Calculated properties

NbP (P-6m2, #187)
functional: PET-OMAD-S (machine-learned potential)
E − E(I41md): 4.98 meV per atom